Calculated properties

According to DD-PBE0 on HSE06 geometries, N on O's site next to Sc on Hf's site in HfO2 in Pca21 (charge +3, spin 1/2, on the O site with 3 Hf at a mean 2.10 Å, about C1 symmetry, nucleus: O with 1 N at 1.34 Å, 1 Sc at 2.14 Å and 2 Hf at 2.36 to 2.81 Å, 1.34 Å from the atom with the most spin) (remark: the electron may be partly the host's own) has a Fermi contact hyperfine coupling a_iso of ¹⁷O of -18.2 MHz, an anisotropic ¹⁷O hyperfine coupling constant b (A∥ = a + 2b) of -35.3 MHz, a CQ(¹⁷O) of -12.1 MHz and a N↑ − N↓ in the atom's Voronoi cell of 0.192 electrons.
According to PBEsol on HSE06 geometries, a Ga substitutional on Zr complexed with a Ta substitutional on Zr in monoclinic ZrO₂ (charge -1, spin 1/2, about C1 symmetry, nucleus: O with 1 Ta at 2.02 Å and 2 Zr at 2.11 to 2.15 Å, 2.02 Å from the atom with the most spin) has a Fermi contact hyperfine coupling a_iso of ¹⁷O of 2.74 MHz, an anisotropic ¹⁷O hyperfine coupling constant b (A∥ = a + 2b) of -2.22 MHz, a CQ(¹⁷O) of -1.36 MHz and a N↑ − N↓ in the atom's Voronoi cell of 0.022 electrons.
At the PBEsol on HSE06 geometries level, a Mn substitutional on Al in α-Al₂O₃ in R3̄c (charge +1, spin 3/2, about C3 symmetry, nucleus: O with 1 Mn at 1.87 Å and 3 Al at 1.88 to 2.02 Å, 1.87 Å from the atom with the most spin, mean of 3 alike) shows a Fermi contact hyperfine coupling a_iso of ¹⁷O of 0.06 MHz, an anisotropic ¹⁷O hyperfine coupling constant b (A∥ = a + 2b) of 3.39 MHz, a CQ(¹⁷O) of -3.50 MHz and a N↑ − N↓ in the atom's Voronoi cell of 0.063 electrons.
At the HSE06 level, a N substitutional on O complexed with a Sc substitutional on Hf in HfZrO₄ in Pc (polar orthorhombic phase, Hf and Zr in alternate (001) planes, charge +1, spin 1/2, on the O site with 2 Hf and 1 Zr at a mean 2.11 Å, about C1 symmetry, nucleus: O with 1 N at 1.39 Å, 1 Hf at 2.20 Å, 1 Sc at 2.27 Å and 1 Zr at 2.44 Å, 1.39 Å from the atom with the most spin) shows a Fermi contact hyperfine coupling a_iso of ¹⁷O of -12.2 MHz, an anisotropic ¹⁷O hyperfine coupling constant b (A∥ = a + 2b) of -23.4 MHz, a CQ(¹⁷O) of -11.2 MHz, an asymmetry parameter η of 0.48, a N↑ − N↓ in the atom's Voronoi cell of 0.127 electrons and an integrated s spin density inside the atomic PAW sphere of 0.002 electrons.
At the PBEsol on HSE06 geometries level, a Cu substitutional on Zn complexed with a N substitutional on O in B4 ZnO (charge +3, spin 1/2, about Cs symmetry, nucleus: O with 4 Zn at 1.89 to 1.99 Å, 4.05 Å from the atom with the most spin) (remark: may be spin-contaminated) shows a Fermi contact hyperfine coupling a_iso of ¹⁷O of -0.29 MHz, an anisotropic ¹⁷O hyperfine coupling constant b (A∥ = a + 2b) of -0.16 MHz, a CQ(¹⁷O) of -1.14 MHz and a N↑ − N↓ in the atom's Voronoi cell of 0.000 electrons.
At the HSE06 level, a N substitutional on O complexed with Na at an interstitial site in quartz (SiO₂) in P3₂21 (charge -1, spin 1/2, about C1 symmetry, nucleus: O with 2 Si at 1.59 to 1.76 Å and 1 Na at 2.27 Å, 1.76 Å from the atom with the most spin) (remark: this charge is never the stable one) shows a Fermi contact hyperfine coupling a_iso of ¹⁷O of -169 MHz, an anisotropic ¹⁷O hyperfine coupling constant b (A∥ = a + 2b) of -16.1 MHz, a CQ(¹⁷O) of -4.80 MHz, an asymmetry parameter η of 0.35, a N↑ − N↓ in the atom's Voronoi cell of 0.120 electrons and an integrated s spin density inside the atomic PAW sphere of 0.018 electrons.
According to r²SCAN on HSE06 geometries, Zn on Ga's site next to Zn on Ga's site in beta-Ga2O3 in C2/m (charge -1, spin 1/2, on the Ga site with 4 O at a mean 1.84 Å and the Ga site with 4 O at a mean 1.84 Å, about Cs symmetry, nucleus: O with 1 Ga at 1.97 Å and 2 Zn at 1.99 Å, with the most spin) (remark: in a test radical the isotropic part was over 25% off the all-electron value) has a Fermi contact hyperfine coupling a_iso of ¹⁷O of -105 MHz and an anisotropic ¹⁷O hyperfine coupling constant b (A∥ = a + 2b) of -114 MHz.
At the HSE06 level, a Mg substitutional on In complexed with a Zr substitutional on In in bixbyite In₂O₃ (charge +1, spin 1/2, on the In site with 6 O at a mean 2.18 Å and the In site with 6 O at a mean 2.19 Å, about C1 symmetry, nucleus: O with 4 In at 2.13 to 2.32 Å, 2.66 Å from the atom with the most spin) shows a Fermi contact hyperfine coupling a_iso of ¹⁷O of -16.4 MHz, an anisotropic ¹⁷O hyperfine coupling constant b (A∥ = a + 2b) of -20.0 MHz, a CQ(¹⁷O) of -1.78 MHz, an asymmetry parameter η of 0.44, a N↑ − N↓ in the atom's Voronoi cell of 0.114 electrons and an integrated s spin density inside the atomic PAW sphere of 0.003 electrons.